First-principles data

formula & case & theory & remark & segregation energy from the ninth atomic layer to the third atomic layer (negative if favourable) [eV] & segregation energy from the ninth atomic layer to the fifth atomic layer (negative if favourable) [eV] & segregation energy from the ninth atomic layer to the seventh atomic layer (negative if favourable) [eV] \\
\hline
bare (001) face of AlAs with the β-type centered (4×4) reconstruction & neutral Ga atom on Al's site, 1.28 nm² simulation cell & HSE06-D3(BJ)//r2SCAN+rVV10 & r2SCAN+rVV10 missed its lab check & -0.06 & 0.00 & 0.00 \\